Task: estimate the r2SCAN with half a core hole result for an O atom (neighbours Ga at 1.84 Å (which has 4 O), Ga at 1.95 Å (5 O), In at 2.13 Å (5 O)) in amorphous InGaZnO4 (cooled at 270 K/ps) (defect-free, quenched sample 3, 1 eV broadening, energy scale calibrated to ZnO's measured peak) (remark: not checked against measurements; a learned potential made the glass).
Answer: maximum cross-section σ<sub>max</sub> of the 1st of 4 O K-edge absorption peaks 0.97 Mb, oxygen K-edge photoabsorption cross section at peak 2 of 4 0.77 Mb, O K-edge absorption cross section at the 3rd of 4 peaks 0.92 Mb and oxygen K-edge X-ray absorption cross section at peak 4 of 4 0.49 Mb